Computed values

crystal & space group & system & functional & remark & result \\
\hline
monoclinic Bi$_4$Te$_3$Se$_3$(100) surface & Cm, no. 8 & - & band alignment in G0W0 (on r2SCAN's bands) & from the mean of two unlike faces & G0W0 ionization potential 5.64 eV; EA (G0W0, most stable surface) 5.07 eV \\
tetragonal Zn$_2$SiTe$_4$(101) surface & I$\bar{4}$2m, no. 121 & - & band alignment in G0W0 (on r2SCAN's bands) & - & G0W0 ionization potential 6.30 eV; EA (G0W0, most stable surface) 3.97 eV \\
berlinite (AlPO4) & P3121 & (01-12) surface & band alignment in G0W0 (on r2SCAN's bands) & - & G0W0 ionization potential 10.56 eV; EA (G0W0, most stable surface) 0.79 eV \\
ZrSnO4 & P2/c & (10-1) surface & G0W0@r2SCAN, with the vacuum from r2SCAN & - & G0W0 ionization potential 8.04 eV; depth of the G0W0 quasiparticle conduction band edge below the vacuum level 2.33 eV \\
TbBi2O4Br & P4/mmm & (001) surface & band alignment in G0W0 (on r2SCAN's bands) & 4f levels left out & G0W0 ionization potential 7.95 eV; EA (G0W0, most stable surface) 5.28 eV \\
cubic Na$_3$AsS$_3$(100) surface & P2$_1$3, no. 198 & - & band alignment in G0W0 (on r2SCAN's bands) & about 0.6 eV more on a face of like energy & G0W0 ionization potential 6.02 eV; depth of the G0W0 quasiparticle conduction band edge below the vacuum level 1.72 eV; E(O2/H2O) − E$_{VBM}$ (G0W0, pH 7) 0.76 eV; min(HER margin, OER margin) at pH = 7 (G0W0, lowest-energy facet) 0.76 eV \\
monoclinic SmCrO$_4$Cl(001) surface & C2/m, no. 12 & - & band alignment in G0W0 (on r2SCAN's bands) & 4f levels left out & G0W0 ionization potential 9.28 eV \\
triclinic RbAlSi$_3$O$_8$(001) surface & P$\bar{1}$, no. 2 & - & band alignment in G0W0 (on r2SCAN's bands) & - & G0W0 ionization potential 9.37 eV; depth of the G0W0 quasiparticle conduction band edge below the vacuum level 0.70 eV \\